* NbAl3 (I4/mmm), Cu migration by the vacancy mechanism, on Al's site, paired with a vacancy of Al: r²SCAN (remark: this method missed its lab check) activation energy for diffusion with a frozen-in vacancy concentration 1.72 eV
* cubic RuSi (No. 221), vacancy-assisted Pt migration, substitutional on the Si site, paired with V_Si: r²SCAN (remark: this method missed its lab check; an upper bound) activation energy for diffusion with a frozen-in vacancy concentration 2.63 eV
* Mo3Si (Pm-3n), Os migration by the vacancy mechanism, on Mo's site, paired with a vacancy of Mo: PBEsol on r2SCAN geometries (remark: the same calculation in r2SCAN missed its lab check; an upper bound) activation energy for diffusion with a frozen-in vacancy concentration 2.55 eV
* cubic Mo3Al (No. 223), vacancy-assisted Si migration, starting from an Si_Mo–V_Mo pair, whose minimum-energy arrangement puts Si on the Al sublattice: RPBE on r2SCAN geometries (remark: the same calculation in r2SCAN missed its lab check; an upper bound) activation energy for diffusion with a frozen-in vacancy concentration 1.46 eV
* W2C (P-31m), Sb migration by the vacancy mechanism, on W's site, paired with a vacancy of W: PBEsol on r2SCAN geometries (remark: the same calculation in r2SCAN missed its lab check) activation energy for diffusion with a frozen-in vacancy concentration 2.02 eV
* hexagonal TaB2 (No. 191), vacancy-assisted Au migration, substitutional on the Ta site, paired with V_Ta: RPBE on r2SCAN geometries (remark: the same calculation in r2SCAN missed its lab check) activation energy for diffusion with a frozen-in vacancy concentration 4.44 eV
* cubic HfC (No. 225), vacancy-assisted Mg migration, substitutional on the Hf site, paired with V_Hf: optB86b-vdW on r2SCAN geometries (remark: the same calculation in r2SCAN missed its lab check; a lower path may be missing) activation energy for diffusion with a frozen-in vacancy concentration 3.37 eV
* cubic TiC (No. 225), vacancy-assisted Os migration, substitutional on the C site, paired with V_C: optB86b-vdW on r2SCAN geometries (remark: the same calculation in r2SCAN missed its lab check; an upper bound) activation energy for diffusion with a frozen-in vacancy concentration 1.13 eV
* cubic ScAl (No. 221), vacancy-assisted Si migration, substitutional on the Al site, paired with V_Al: optB86b-vdW on r2SCAN geometries (remark: the same calculation in r2SCAN missed its lab check; the whole cell distorts, so it may depend on the cell's size; an upper bound) activation energy for diffusion with a frozen-in vacancy concentration 2.26 eV
* trigonal Nb2N (No. 162), vacancy-assisted Cd migration, substitutional on the Nb site, paired with V_Nb: RPBE on r2SCAN geometries (remark: the same calculation in r2SCAN missed its lab check) activation energy for diffusion with a frozen-in vacancy concentration 2.90 eV
* cubic ZrC (No. 225), vacancy-assisted Si migration, substitutional on the Zr site, paired with V_Zr: optB86b-vdW on r2SCAN geometries (remark: the same calculation in r2SCAN missed its lab check; a lower path may be missing) activation energy for diffusion with a frozen-in vacancy concentration 1.97 eV
* cubic RuAl (No. 221), vacancy-assisted Y migration, substitutional on the Ru site, paired with V_Ru: optB86b-vdW on r2SCAN geometries (remark: the same calculation in r2SCAN missed its lab check; an upper bound) activation energy for diffusion with a frozen-in vacancy concentration 1.90 eV